Relaxed structures from a DFT study of interstitial O near the interface of amorphous Hf0.5Zr0.5O2 on amorphous SiO2

They can include metastable forms and reference structures, such as a clean host or a free molecule. Learned potentials proposed many of the starting structures, and made any amorphous part.

A periodic cell (Hf40O301Si70Zr40, charge -1, net moment 1 μB), relaxed in HSE06:
451
Lattice="11 11 0 -11 11 0 0 0 24.4819" pbc="T T T"
O -3.931 14.668 0.065
O 7.063 14.667 0.11
Hf -2.948 18.361 0.102
Hf -2.981 7.352 0.158
Si -2.959 13.349 0.168
Si 8.031 13.353 0.204
Zr -7.719 10.723 0.275
Zr 3.274 10.73 0.291
O 0.761 19.639 0.435
O 0.761 8.641 0.462
O 1.188 3.276 0.572
O 1.219 14.283 0.577
O -3.92 12.191 0.848
Hf -6.677 7.568 0.948
O 7.071 12.22 0.921
Hf 4.327 7.579 0.958
O -1.64 13.787 1.039
O -1.661 2.789 1.091
Zr -0.37 15.689 1.131
Zr -0.391 4.668 1.165
O 6.253 7.995 1.237
O -4.761 7.999 1.255
Hf -0.21 10.233 1.262
O -9.441 11.219 1.337
O 1.55 11.234 1.332
O -2.227 16.786 1.288
Hf -0.204 21.22 1.258
O -2.292 5.774 1.391
O -1.956 8.703 1.434
O -1.952 19.698 1.416
Zr -3.656 10.116 1.513
Zr 7.32 10.091 1.519
O -7.558 9.246 1.912
O 3.433 9.254 1.928
O -7.037 11.836 1.896
O 3.955 11.847 1.917
O -1.863 11.174 2.011
O 9.134 11.154 2.004
Zr -8.768 13.111 2.097
Zr 2.231 13.122 2.119
O 0.593 5.926 2.36
O 0.601 16.946 2.372
O 3.389 6.684 2.504
O -6.822 14.295 2.46
O 4.194 14.308 2.463
O 3.402 17.682 2.51
Hf -5.329 12.909 2.674
Hf 5.676 12.91 2.693
O -3.595 13.908 2.803
O -5.115 10.814 2.917
O 5.871 10.806 2.937
O 7.411 13.934 2.95
O 0.236 9.07 2.98
Hf -3.183 15.901 2.954
O 0.25 20.049 2.962
O 0.283 1.662 3.053
Hf -1.683 1.907 3.132
Hf -3.166 4.916 3.074
O 0.291 12.688 3.058
Hf -1.67 12.958 3.127
O -1.169 15.163 3.139
O -1.197 4.156 3.227
Hf 1.674 7.617 3.336
Hf 1.681 18.606 3.341
O 1.754 3.637 3.434
O -3.36 9.239 3.371
O 7.638 9.227 3.355
O -5.13 16.427 3.438
O -5.11 5.429 3.5
Zr -1.615 8.28 3.525
Zr -7.288 10.453 3.549
O 1.78 14.659 3.453
Zr -1.62 19.269 3.501
Zr 3.874 4.951 3.636
Zr 3.7 10.463 3.571
Zr 3.855 15.949 3.637
O -8.393 12.061 3.985
O 2.582 12.062 3.995
O -2.743 17.642 3.992
O -2.743 6.638 4.116
Zr 0.35 5.026 4.401
O -2.694 11.646 4.414
O 8.283 11.61 4.414
Zr 0.302 16.028 4.409
O 2.756 8.784 4.546
O -0.067 7.114 4.575
O -8.229 8.795 4.551
O -5.557 12.717 4.638
O 5.399 12.726 4.643
O -0.06 18.125 4.597
O 2.199 6.011 4.673
O 2.178 17.014 4.679
Zr -4.264 10.217 4.888
Zr 6.709 10.153 4.891
O -3.281 15.358 4.936
Hf 1.164 2.062 5.032
Hf 1.154 13.089 5.052
O -0.978 2.414 5.226
O -6.268 10.227 5.224
O 4.719 10.203 5.237
O -0.987 13.489 5.223
O -3.432 4.424 5.298
Zr -4.448 6.313 5.443
O 6.158 8.218 5.368
O -4.797 8.273 5.44
O -7.101 14.893 5.365
O 3.914 14.949 5.387
Zr -4.394 17.242 5.395
O -1.644 20.023 5.429
O -1.684 8.972 5.457
O 4.535 17.362 5.641
O 4.568 6.284 5.657
O -10.656 11.237 5.666
O 0.335 11.271 5.688
O 1.284 3.933 5.873
O 1.258 14.972 5.878
O -0.875 5.299 6.093
Zr 9.286 11.386 6.146
O -0.933 16.359 6.145
Hf -6.794 8.427 6.225
Hf 4.198 8.372 6.208
Zr -1.71 11.519 6.165
Hf -6.512 13.194 6.342
Hf 4.508 13.246 6.356
Zr -2.082 3.676 6.526
Zr -1.125 7.3 6.477
Zr -1.004 18.384 6.497
Zr -2.232 14.809 6.552
Hf 2.798 5.215 6.656
O 7.393 10.637 6.748
O -3.587 10.715 6.74
O -8.53 12.659 6.664
O 2.501 12.729 6.656
Hf 2.787 16.242 6.662
O -3.079 6.656 7.028
O -3.02 18.081 7.011
O -3.801 16.177 7.096
O 2.926 9.829 7.21
Zr 0.981 10.104 7.165
Zr -9.947 10.189 7.189
O 8.421 12.844 7.208
O -2.601 12.948 7.216
O 0.529 8.096 7.281
O -8.024 9.837 7.27
O 0.655 19.162 7.291
O 3.107 7.085 7.495
O -6.029 11.588 7.544
O 4.966 11.609 7.513
O -5.048 13.873 7.613
O 5.997 13.903 7.627
O 3.203 18.081 7.561
O 10.005 10.379 7.811
O -1.027 10.451 7.808
O 3.454 3.731 7.991
O 5.106 8.737 7.966
O -5.84 8.763 7.977
O 3.478 14.765 8.008
O 0.082 2.977 8.144
O 1.262 5.52 8.085
O 1.254 16.575 8.055
O 0.144 13.97 8.188
Zr -4.16 11.99 8.297
Zr 6.834 11.953 8.279
O -5.349 5.751 8.448
O -2.195 4.273 8.452
Zr 1.896 2.297 8.593
Zr 1.921 13.263 8.596
O -2.111 15.204 8.635
O 5.445 5.774 8.705
O 1.207 11.325 8.747
O -9.824 11.371 8.79
Hf 4.009 10.447 8.919
Hf -3.298 6.016 8.984
Hf 1.727 7.363 9.028
Hf -6.933 10.454 8.993
Hf -3.341 16.971 8.951
Hf 1.757 18.383 9.033
O -1.305 6.584 9.135
O -1.305 17.568 9.133
Zr -0.21 4.643 9.233
Hf -5.84 14.873 9.295
Hf 5.189 14.903 9.287
Zr -0.171 15.633 9.265
Hf -6.141 7.447 9.438
Hf 4.825 7.491 9.52
O 3.127 8.76 9.633
O -4.902 10.474 9.64
O 6.047 10.459 9.624
O -7.49 12.435 9.587
O 3.515 12.401 9.598
O -7.823 8.727 9.66
O 8.47 12.046 9.705
O -2.498 12.082 9.691
O 0.417 8.863 9.783
Zr -0.743 10.743 9.796
Zr 10.252 10.71 9.805
O 0.434 19.864 9.813
O -4.088 7.604 9.895
O 6.901 7.617 9.877
O 6.037 13.173 10.141
O 3.367 17.195 10.114
O -4.027 4.536 10.241
O 3.247 6.305 10.192
O -4.943 13.171 10.153
O -4.045 15.532 10.239
O 1.415 3.568 10.379
O 1.459 14.571 10.422
O 0.779 6.142 10.577
Hf -2.899 13.884 10.611
O 0.86 17.164 10.561
O -1.946 9.312 10.717
O 9.057 9.291 10.731
Hf 8.024 13.814 10.663
O -1.161 3.7 10.916
Zr -0.715 18.575 10.938
Zr -0.704 7.608 10.959
Zr -3.941 9.401 11.046
Zr 7.049 9.385 11.014
O -1.095 14.739 11.004
O -6.983 14.815 11.031
O 4.051 14.797 11.042
O -0.082 0.951 11.127
O -0.035 11.978 11.1
O -5.921 8.421 11.37
O 5.066 8.439 11.421
O -7.06 10.727 11.395
O 3.897 10.726 11.472
Hf -6.763 12.787 11.52
Hf 4.223 12.766 11.523
Hf 2.487 5.128 11.578
Hf 2.528 16.122 11.558
Hf 0.276 2.669 11.932
O -2.189 17.581 11.922
O -2.162 6.615 11.978
Hf 0.317 13.668 11.984
Si -6.84 9.403 12.292
O -3.72 10.883 12.283
O 7.24 10.873 12.262
Si 4.161 9.418 12.361
O -8.591 13.005 12.452
O 2.425 13.003 12.502
O -3.01 13.385 12.492
O 7.959 13.357 12.537
O 0.316 7.804 12.625
O 0.303 18.677 12.62
O -8.144 8.78 13.02
O -5.491 12.698 13.005
O 5.483 12.691 13.019
O 0.947 4.4 13.063
O -3.814 8.215 13.082
O 7.191 8.198 13.056
O 2.898 8.749 13.125
Si -3.948 12.231 13.136
O 0.946 15.394 13.143
O 3.44 16.933 13.146
O 3.405 5.883 13.187
Si 7.01 12.189 13.154
Si -2.688 7.06 13.411
Si -2.715 18.002 13.361
O -5.854 9.774 13.556
O 5.163 9.773 13.617
O 0.303 1.962 13.818
Si -9.172 12.495 13.915
O 0.324 12.922 13.859
O -9.071 10.922 14.03
Si 1.854 12.474 13.964
O 1.982 10.903 14.101
Si 0.009 7.613 14.182
Si 6.134 8.658 14.248
O -3.39 16.804 14.2
Si -0.013 18.561 14.18
O -3.343 5.885 14.296
O -1.593 7.81 14.347
Si -4.877 8.708 14.259
O -1.621 18.724 14.318
O -1.399 4.193 14.362
Si -8.799 9.4 14.382
Si 0.191 4.601 14.523
Si 4.28 6.038 14.519
O 5.322 7.301 14.511
Si 2.253 9.386 14.48
O -1.399 15.204 14.544
Si 4.283 17.079 14.5
O -5.688 7.356 14.574
Si 0.201 15.598 14.61
O -3.527 11.942 14.675
O 7.427 11.883 14.682
O 5.05 15.659 14.722
O 0.382 6.177 14.787
O -5.996 15.6 14.769
O 0.387 17.175 14.883
O 0.835 19.727 14.891
O 0.885 8.705 14.972
O -8.248 13.18 15.023
O 2.783 13.157 15.069
Si -2.627 4.787 15.249
Si -2.702 15.823 15.295
O 7.051 9.336 15.398
O -3.945 9.42 15.381
O -7.757 9.31 15.606
O 3.273 9.314 15.731
Si -3.265 10.861 15.822
O -3.797 3.831 15.857
O 0.67 3.904 15.899
O 3.504 6.329 15.932
Si 7.611 10.815 15.851
O -3.837 14.815 15.898
O 3.425 17.292 15.879
O 0.71 14.888 15.973
Si -5.455 14.878 16.119
Si 5.592 14.947 16.072
O -1.694 10.9 16.273
O 9.139 10.89 16.399
O -6.11 13.417 16.416
O 4.966 13.485 16.379
O -1.88 5.446 16.517
Si -7.671 12.992 16.515
Si 3.435 13.009 16.532
O -2.152 16.703 16.534
O 0.221 1.473 16.926
O -8.003 11.508 17.03
O 0.386 12.413 16.963
Si -7.639 9.948 17.075
O 6.713 11.23 17.123
O 3.231 11.529 17.108
Si 0.829 2.973 17.201
Si 3.338 9.939 17.21
O -3.979 11.273 17.205
Si 0.941 13.936 17.25
Si 4.294 6.218 17.348
O 5.055 15.846 17.33
Si 4.132 17.187 17.334
O -5.992 15.755 17.39
O 2.425 2.922 17.488
O 5.565 7.21 17.514
O -6.127 9.933 17.524
Si -0.934 11.633 17.515
O 2.539 13.933 17.516
Si 9.954 11.678 17.56
O -5.828 7.384 17.656
O 4.749 9.664 17.89
Si -2.147 5.72 18.073
O -8.506 9.071 18.105
Si -2.06 16.764 18.132
O -3.498 6.523 18.206
O 2.311 9.166 18.189
Si -4.798 10.374 18.24
Si 6.133 10.323 18.302
O -1.792 12.779 18.299
O 9.085 12.819 18.346
O 0.084 3.5 18.548
O 3.252 6.628 18.509
O 3.012 17.418 18.482
O -0.93 6.586 18.645
O 0.22 14.419 18.62
O -0.706 17.517 18.572
Si -4.621 7.501 18.72
O -4.047 9.008 18.68
O 7.055 9.046 18.665
O -0.602 10.544 18.672
O 10.374 10.619 18.709
O -2.226 15.293 18.748
Si 6.503 7.527 18.79
O -3.241 17.578 18.797
O -2.36 4.348 18.887
Si -1.279 14.07 19.137
Si -1.374 3.116 19.163
Si 2.58 7.932 19.216
Si 2.626 18.855 19.167
O -5.057 11.237 19.564
O 5.964 11.244 19.598
O 1.184 7.475 19.795
O 1.216 18.684 19.86
Si -0.367 7.215 20.005
Si -0.309 18.24 19.957
O -5.057 7.059 20.218
O 5.769 7.228 20.193
Si -1.092 10.215 20.184
Si 9.891 10.203 20.201
O -7.31 8.305 20.317
O -1.143 19.595 20.282
O -1.093 8.616 20.37
O 3.501 8.43 20.468
O -2.578 10.769 20.465
O 8.42 10.767 20.547
Si -3.999 11.474 20.749
O -1.363 13.856 20.749
O -1.365 2.868 20.776
Si 7.001 11.484 20.796
O -3.825 13.058 20.903
O 7.178 13.07 20.943
O -0.583 6.162 21.22
Si -6.246 7.492 21.231
O -0.084 10.929 21.239
O -0.521 17.176 21.165
Si 4.635 7.589 21.271
O -0.074 21.874 21.258
Si -2.666 13.83 21.715
Si -2.661 2.836 21.756
O 3.966 17.221 21.841
O 3.914 6.267 21.859
O -3.206 4.302 22.14
O -4.65 10.889 22.089
O 6.312 10.924 22.129
O -3.218 15.297 22.087
O -5.58 8.439 22.381
O 5.369 8.478 22.427
O 1.029 7.51 22.646
O 1.064 18.511 22.622
O 1.01 1.846 22.71
Si -10.551 11.307 22.714
Si 0.435 11.312 22.714
O 1.001 12.846 22.729
Si -0.307 17.588 22.722
Si -0.344 6.591 22.768
O -5.799 15.21 22.807
O 5.21 15.176 22.841
O 2.607 4.086 22.922
O 2.617 15.067 22.906
Si 3.88 5.126 23.024
O -9.249 10.26 23.038
O 1.729 10.255 23.038
Si 3.889 16.1 23.024
Si -4.88 9.703 23.124
O -2.44 13.045 23.126
Si 6.105 9.725 23.156
O 8.558 13.044 23.168
O -1.552 18.448 23.227
Si -4.305 4.601 23.3
O -1.583 7.449 23.283
Si -4.301 15.609 23.259
Si 1.604 8.649 23.599
Si 1.62 19.645 23.584
Si 1.957 2.789 23.654
O -4.231 6.136 23.697
Si 1.969 13.78 23.656
O -4.21 17.143 23.659
O -0.175 5.368 23.819
O -0.127 16.367 23.768
O -3.518 9.329 23.927
O 7.489 9.346 23.912
O -0.571 10.972 23.898
O 10.447 10.988 23.905
O -7.815 8.569 23.988
O 3.172 8.578 24.001
O -5.793 10.268 24.342
O -7.946 12.779 24.292
O 3.072 12.764 24.275
O 3.943 5.899 24.433
O 5.227 10.274 24.411
O 3.927 16.888 24.425

A periodic cell (Hf40O301Si70Zr40, charge -2), relaxed in HSE06:
451
Lattice="11 11 0 -11 11 0 0 0 24.4819" pbc="T T T"
O -3.931 14.692 0.066
O 7.042 14.701 0.057
Hf -2.938 18.362 0.087
Hf -2.976 7.369 0.178
Zr 3.373 10.8 0.235
Si -2.999 13.345 0.172
Si 8.006 13.395 0.198
Zr -7.739 10.75 0.253
O 0.722 19.674 0.38
O 1.187 3.291 0.57
O 0.798 8.8 0.601
O 1.286 14.256 0.555
O -3.988 12.207 0.837
Hf -6.697 7.597 0.915
O 7.056 12.278 0.939
Hf 4.334 7.603 0.961
O -1.664 13.77 1.022
O -1.689 2.826 1.095
Zr -0.363 15.641 1.121
Zr -0.394 4.675 1.19
O -4.786 7.987 1.237
O 6.268 7.998 1.187
Hf -0.223 21.25 1.237
O -9.45 11.242 1.301
O 1.701 11.291 1.269
O -2.207 16.819 1.306
Hf -0.146 10.478 1.443
O -1.95 19.729 1.368
O -2.301 5.825 1.482
O -2.003 8.712 1.456
Zr -3.712 10.107 1.508
Zr 7.289 10.113 1.48
O -7.597 9.259 1.883
O 3.535 9.311 1.921
O -7.067 11.857 1.889
O 4.004 11.938 1.904
O -1.995 11.164 2.02
O 9.101 11.163 1.972
Zr -8.793 13.12 2.101
Zr 2.221 13.114 2.138
O 0.623 5.924 2.346
O 0.632 16.875 2.333
O 3.393 6.712 2.504
O -6.844 14.318 2.515
O 3.417 17.698 2.491
O 4.162 14.398 2.568
Hf -5.366 12.913 2.692
Hf 5.665 12.972 2.75
O 0.157 12.355 2.841
O -3.641 13.929 2.775
O -5.179 10.798 2.917
O 0.247 20.043 2.908
O 0.238 1.613 3.026
O 0.216 9.148 3.033
O 5.883 10.848 2.956
O 7.4 14.018 2.989
Hf -3.188 15.922 2.959
Hf -1.718 1.911 3.111
Hf -1.733 12.941 3.126
O -1.197 15.128 3.109
Hf -3.103 4.98 3.202
O -1.176 4.166 3.254
Hf 1.653 7.651 3.316
O 7.578 9.172 3.27
Hf 1.64 18.574 3.313
O 1.659 3.589 3.447
O -3.442 9.199 3.38
O -5.105 16.468 3.442
Zr -1.644 19.268 3.424
Zr -1.648 8.321 3.486
Zr -7.328 10.438 3.526
O 1.47 14.45 3.475
O -5.03 5.524 3.611
Zr 3.747 10.485 3.559
Zr 3.947 5.018 3.691
Zr 3.995 16.089 3.713
O -8.427 12.046 3.976
O 2.528 12.03 3.97
O -2.704 17.635 4.068
O -2.673 6.68 4.3
Zr 0.388 5.032 4.406
O -2.778 11.643 4.414
O 8.239 11.616 4.369
Zr 0.257 15.982 4.404
O -0.055 7.136 4.515
O -8.261 8.757 4.527
O 2.776 8.783 4.515
O -0.083 18.111 4.504
O 2.159 16.956 4.638
O 2.216 6.015 4.676
O -5.579 12.667 4.657
O 5.333 12.755 4.67
Zr 6.733 10.065 4.878
Zr -4.328 10.206 4.881
O -3.261 15.33 4.901
Hf 1.131 2.046 5.016
Hf 1.137 13.043 5.082
O -0.981 13.417 5.149
O -0.996 2.394 5.22
O -6.338 10.198 5.226
O 4.752 10.159 5.226
O -1.71 20.099 5.297
O -3.385 4.45 5.409
O 6.174 8.156 5.404
O -1.657 9.075 5.405
O -7.122 14.836 5.363
O 3.851 14.925 5.375
O -4.835 8.248 5.488
Zr -4.303 17.168 5.528
Zr -4.436 6.307 5.637
O -10.701 11.217 5.629
O 4.501 17.334 5.604
O 4.592 6.218 5.651
O 0.322 11.222 5.691
O 1.285 3.912 5.885
O 1.215 14.945 5.893
O -0.829 5.322 6.103
Zr -1.734 11.435 6.13
Zr 9.234 11.392 6.103
O -0.978 16.346 6.098
Hf 4.211 8.327 6.185
Hf -6.851 8.399 6.208
Zr -1.128 7.335 6.37
Hf -6.564 13.122 6.352
Hf 4.478 13.272 6.407
Zr -1.12 18.407 6.38
Zr -1.993 3.666 6.584
Zr -2.265 14.77 6.56
Hf 2.729 16.192 6.644
Hf 2.808 5.172 6.662
O -3.626 10.658 6.734
O 7.36 10.656 6.725
O -8.591 12.591 6.667
O 2.466 12.705 6.665
O -2.98 6.756 7.089
O -3.872 15.946 7.104
O -2.933 18.16 7.066
O 2.919 9.794 7.201
Zr 0.971 10.058 7.159
Zr -10.034 10.219 7.189
O -2.609 12.885 7.191
O 8.378 12.859 7.185
O 0.552 19.176 7.216
O 0.508 8.05 7.273
O -8.13 9.73 7.365
O 3.082 7.061 7.456
O 4.945 11.596 7.505
O 3.159 18.04 7.512
O -6.091 11.484 7.555
O -5.106 13.729 7.632
O 5.939 13.924 7.679
O -1.057 10.39 7.801
O 9.939 10.393 7.777
O 3.453 3.667 7.977
O -5.888 8.725 7.963
O 5.102 8.697 7.958
O 3.44 14.734 8.002
O 1.213 16.581 8.034
O 0.039 2.997 8.124
O 1.297 5.46 8.137
O -5.223 5.77 8.239
O 0.148 13.954 8.203
Zr -4.19 11.919 8.282
Zr 6.797 11.983 8.269
O -2.215 4.24 8.518
Zr 1.863 2.29 8.589
Zr 1.901 13.209 8.617
O -2.064 15.201 8.609
O 5.433 5.763 8.656
O 1.16 11.282 8.732
O -9.945 11.418 8.783
Hf -3.304 16.96 8.808
Hf 4.018 10.395 8.902
Hf 1.671 18.454 8.873
Hf -3.256 6.014 9.001
Hf 1.739 7.325 9.02
Hf -6.958 10.366 9.014
Zr -0.206 4.629 9.293
O -1.275 6.515 9.255
Hf -5.806 14.851 9.257
Hf 5.114 15.018 9.341
Zr -0.15 15.628 9.278
O -1.272 17.498 9.267
Hf -6.1 7.386 9.423
Hf 4.852 7.449 9.52
O 3.14 8.707 9.631
O -4.918 10.416 9.645
O 6.056 10.441 9.617
O -7.565 12.342 9.572
O 3.482 12.321 9.598
O -7.815 8.543 9.715
O -2.524 12.044 9.679
O 8.447 12.094 9.692
O 0.412 19.917 9.728
O 0.426 8.822 9.786
Zr -0.761 10.709 9.775
Zr 10.186 10.752 9.785
O -4.074 7.587 9.897
O 6.917 7.565 9.87
O 3.773 16.823 10.033
O 5.999 13.205 10.145
O 3.27 6.257 10.183
O -4.975 13.129 10.165
O -4.028 15.494 10.162
O -4.097 4.599 10.271
O 1.391 3.522 10.4
O 1.474 14.578 10.408
O 1.059 17.264 10.531
O 0.822 6.115 10.62
Hf -2.902 13.863 10.589
Hf 7.982 13.86 10.646
O -1.93 9.277 10.742
O 9.06 9.277 10.712
Zr -0.662 18.607 10.942
O -1.168 3.678 10.957
Zr -0.668 7.585 11.001
Zr 7.052 9.337 10.996
O -0.044 11.974 11.05
O -1.095 14.713 11.002
O -6.989 14.769 10.978
Zr -3.928 9.373 11.054
O 4.036 14.672 11.132
O -0.124 0.911 11.172
O -5.896 8.373 11.373
O 5.09 8.376 11.439
O -7.081 10.661 11.37
O 3.907 10.648 11.453
Hf -6.768 12.748 11.467
Hf 4.257 12.683 11.51
Hf 2.604 16.086 11.53
Hf 2.498 5.093 11.563
Hf 0.262 2.625 11.971
O -2.138 6.574 11.995
Hf 0.335 13.646 11.953
O -2.075 17.624 12.023
O 7.264 10.838 12.238
Si -6.822 9.355 12.284
O -3.71 10.874 12.269
Si 4.175 9.361 12.361
O 2.416 12.902 12.463
O -8.588 12.985 12.45
O 7.948 13.344 12.51
O -3.069 13.392 12.476
O 0.338 18.821 12.624
O 0.337 7.73 12.684
O -5.535 12.645 12.987
O 5.496 12.62 13.034
O 0.91 4.354 13.124
O -3.773 8.198 13.08
O 7.224 8.206 13.097
O -8.088 8.729 13.073
O 2.896 8.713 13.116
Si -3.981 12.217 13.114
Si 7.033 12.152 13.135
O 1.025 15.372 13.077
O 3.469 16.899 13.142
O 3.424 5.873 13.153
Si -2.679 7.012 13.421
Si -2.634 18.07 13.435
O -5.822 9.754 13.531
O 5.171 9.751 13.612
O 0.312 12.912 13.824
O 0.335 1.896 13.855
Si 1.832 12.426 13.927
Si -9.127 12.469 13.925
O -8.964 10.9 14.064
O 1.9 10.853 14.093
Si 0.012 7.547 14.237
Si -4.861 8.676 14.235
Si 0.044 18.619 14.178
O -3.364 5.828 14.273
Si 6.149 8.663 14.272
O -3.304 16.892 14.309
O -1.593 7.742 14.383
Si -8.707 9.379 14.434
O -1.359 15.192 14.359
O -1.552 18.823 14.387
O -1.416 4.158 14.532
Si 4.288 6.045 14.49
O -5.658 7.315 14.511
O 5.324 7.311 14.549
Si 2.234 9.348 14.462
Si 0.236 15.599 14.511
Si 4.311 17.042 14.496
Si 0.185 4.549 14.597
O -3.56 11.931 14.658
O 7.494 11.855 14.658
O -5.933 15.635 14.716
O 5.032 15.604 14.759
O 0.421 17.177 14.771
O 0.377 6.124 14.876
O 0.894 8.648 15.007
O 2.752 13.129 15.031
O -8.201 13.174 15.025
O 0.935 19.707 14.961
Si -2.592 15.779 15.244
Si -2.682 4.799 15.327
O 7.064 9.348 15.427
O -3.97 9.392 15.381
O -7.666 9.304 15.669
O 3.292 9.309 15.675
Si 7.719 10.807 15.838
Si -3.385 10.865 15.832
O 3.441 6.275 15.875
O -3.771 14.827 15.852
O 7.169 14.806 15.922
O 0.695 14.903 15.896
O 3.514 17.322 15.9
O 0.69 3.845 15.965
Si -5.382 14.941 16.069
Si 5.548 14.875 16.116
O 9.276 10.868 16.322
O -1.858 10.909 16.399
O 4.891 13.416 16.41
O -6.026 13.486 16.372
Si -7.56 13.011 16.491
Si 3.334 12.982 16.522
O -1.854 16.436 16.518
O -2.067 5.626 16.572
O 0.234 12.473 16.935
O 0.368 1.384 16.975
O -7.763 11.521 17.04
Si -7.633 9.935 17.148
Si 3.338 9.947 17.147
O -4.274 11.271 17.116
O 3.007 11.511 17.075
Si 0.932 2.905 17.247
O 6.945 11.26 17.175
Si 0.842 13.976 17.2
Si 4.159 6.191 17.327
O -5.921 15.845 17.326
Si 4.295 17.219 17.321
O 5.002 15.754 17.381
O 2.533 2.907 17.492
O -5.431 7.208 17.48
Si 10.052 11.611 17.542
O 2.437 13.927 17.488
O 5.209 7.382 17.635
Si -1.043 11.69 17.567
O 4.811 9.903 17.703
O -6.227 9.67 17.838
O 2.415 9.066 18.131
O -8.668 9.169 18.121
Si -2.124 16.735 18.067
Si -2.031 5.736 18.171
O -3.469 17.546 18.211
Si -4.85 10.329 18.271
Si 6.191 10.382 18.276
O -1.917 12.844 18.325
O 9.204 12.761 18.338
O 3.04 6.433 18.475
O 0.095 14.508 18.544
O 3.252 17.634 18.478
O 0.222 3.396 18.622
O -0.69 6.489 18.65
O -3.921 9.047 18.602
O -0.905 17.61 18.619
Si -4.483 7.534 18.746
Si 6.399 7.516 18.717
O 6.974 9.026 18.691
O 10.388 10.519 18.691
O -0.624 10.655 18.743
O -2.219 4.28 18.818
O -3.237 6.573 18.754
O -2.342 15.372 18.894
Si -1.267 3.05 19.173
Si 2.625 7.851 19.183
Si -1.366 14.129 19.156
Si 2.594 18.954 19.171
O -5.05 11.206 19.591
O 5.981 11.286 19.577
O 1.195 18.529 19.759
O 1.255 7.621 19.938
Si -0.287 7.233 20.024
Si -0.345 18.224 19.986
O 5.952 7.079 20.215
O -5.212 7.253 20.155
Si -1.108 10.218 20.232
Si 9.907 10.204 20.207
O 3.71 8.335 20.296
O -1.101 8.608 20.297
O -7.478 8.458 20.413
O -1.091 19.605 20.392
O -2.603 10.739 20.538
O 8.425 10.76 20.512
O -1.326 2.842 20.789
Si -4.012 11.473 20.785
Si 7.019 11.501 20.776
O -1.368 13.858 20.762
O -3.83 13.06 20.888
O 7.211 13.082 20.927
Si 4.761 7.521 21.225
Si -6.356 7.609 21.227
O 10.924 10.946 21.228
O -0.525 17.136 21.174
O -0.514 6.209 21.26
O -0.131 10.891 21.337
Si -2.68 13.827 21.722
Si -2.636 2.847 21.752
O 3.96 6.258 21.831
O 3.915 17.287 21.8
O -3.179 4.321 22.101
O -4.695 10.935 22.13
O 6.327 10.932 22.103
O -3.228 15.296 22.081
O -5.633 8.488 22.393
O 5.415 8.479 22.372
O 1.06 18.518 22.589
O 1.006 1.887 22.698
Si -10.558 11.351 22.697
O 1.01 12.872 22.709
Si -0.293 17.567 22.724
Si -0.337 6.633 22.818
O 1.033 7.548 22.794
Si 0.435 11.341 22.78
O -5.804 15.205 22.82
O 5.223 15.252 22.75
O 2.599 4.119 22.917
O 2.627 15.102 22.869
Si 3.886 5.141 23.02
O -9.265 10.291 22.999
Si 3.888 16.149 22.97
Si -4.902 9.724 23.145
Si 6.159 9.715 23.117
O 1.734 10.292 23.071
O -2.482 13.031 23.126
Si -4.293 4.642 23.245
O 8.556 13.066 23.171
O -1.542 18.423 23.215
O -1.584 7.492 23.297
Si -4.305 15.617 23.256
Si 1.596 19.675 23.543
Si 1.958 2.817 23.648
Si 2.025 13.785 23.611
O -4.208 17.154 23.632
O -4.197 6.168 23.656
Si 1.596 8.723 23.715
O -0.218 5.386 23.85
O -0.106 16.349 23.77
O -3.535 9.333 23.919
O 7.543 9.342 23.859
O 10.438 11.029 23.883
O -7.842 8.603 23.957
O 3.192 8.633 24.023
O -0.524 11.078 24.021
O 3.181 12.766 24.11
O -7.94 12.8 24.262
O 3.94 5.932 24.415
O -5.797 10.257 24.393
O 5.325 10.273 24.404
O 3.938 16.923 24.379
